crystal & symmetry & case & functional & remark & result & measured \\
\hline
GaNbS$_2$Se$_2$ & No. 6 & neutral Ga vacancy defect ($\mathrm{Vac_{Ga}}$), 24-atom cell, from the pure elements & MACE-MPA-0+D3(BJ) (machine-learned potential) & - & defect formation energy 2.28 eV & - \\
spinel magnesium indium oxide & No. 227 & neutral Mg vacancy defect ($\mathrm{Vac_{Mg}}$), 28-atom cell, from the pure elements & DFT (PBEsol) & - & defect formation energy 9.03 eV & - \\
ordered Sc$_{0.5}$In$_{0.5}$N & No. 156 & - & DFT-LDA & - & theoretical widest band gap in the vicinity of the Fermi level 1.029 eV; theoretical HOMO-LUMO gap 1.029 eV & - \\
CaMg$_3$ & No. 225 & Cd-for-Mg substitution ($\mathrm{Cd_{Mg}}$) (next to 8 Mg), 1 in 24 & r2SCAN meta-GGA & - & cell length a 7.429 angstrom; ⟨d⟩ from the doped site to its 8 NNs 3.188 angstrom; ΔV$_{atom}$/V$_{atom}$ -0.972 % & - \\
HfZr5N6 & C2/m & - & PET-OMat-S (machine-learned potential) & - & isotropic shear modulus μ (Hill approximation) 129.6 GPa; Hill-averaged Young's modulus 329.1 GPa; Voigt-Reuss-Hill Poisson ratio ν$_{VRH}$ 0.270; polycrystalline P-wave velocity 7.059 km/s; S-wave velocity of the polycrystalline material 3.964 km/s; elastic-constant Debye temperature T$_D$ 572.7 K & - \\
In$_2$GaAs$_2$Sb & No. 8 & neutral Ga on the Sb site ($\mathrm{Ga_{Sb}}$), 30-atom cell, from the pure elements & DFT (PBE) & doubtful & defect formation energy 1.31 eV & - \\
ordered Ba$_{0.5}$Sr$_{0.5}$Hf$_{0.5}$Zr$_{0.5}$O$_3$ & No. 15 & - & DFT (PBE) & doubtful & hole effective mass m$_h$* harmonically averaged over directions 2.078 mₑ & - \\
(110)-oriented Ni$_2$InSn surface & No. 225 & 9.0 Å film & vdW-DF-C09 & - & surface energy σ 1.08 J m⁻² & - \\
(010)-oriented ordered Hf$_{0.5}$Zr$_{0.5}$MoC$_2$ surface & No. 12 & 7.9 Å film & DFT (PBEsol) & - & surface energy σ 3.13 J m⁻² & - \\
alpha-quartz SiO2 & P3221 & (0001) surface, 9.2 Å film & SevenNet-0 (machine-learned potential) & - & surface energy σ 2.21 J m⁻² & SiO2 (quartz, P3121): mean surface energy = 0.78 J/m² (powder) \\
NbWS3Te & P3m1 & - & vdW-DF-cx & doubtful & density of electronic states g(E) within roughly 0.4 eV on either side of the Fermi level 0.475 states/eV per atom & - \\
HfC (hafnium carbide) & - & (001) surface slab, about 14 Å thick & DFT (PBEsol) & - & cell length a 3.259 angstrom; ⟨d$_{NN}$⟩ 2.264 angstrom; thickness excluding van der Waals radii 11.58 angstrom & - \\
HfTi$_2$TaNb$_2$N$_6$ & No. 25 & - & PET-OMAD-S (machine-learned potential) & - & formation energy per atom -1.56 eV per atom & - \\
TaMn2Al & Fm-3m & (110) surface, 6.3 Å film & DFT (PBEsol) & - & surface energy σ 2.74 J m⁻² & - \\
Ge4Si3C & R3m & neutral Si-on-C antisite, 32-atom cell & r2SCAN meta-GGA & - & density of electronic states g(E) within roughly 0.4 eV on either side of the Fermi level 0.092 states/eV per atom & - \\
ZrPtGe & No. 216 & Lu-for-Zr substitution ($\mathrm{Lu_{Zr}}$), 1 in 8 & DFT (PBEsol) & - & substitutional energy 0.51 eV & - \\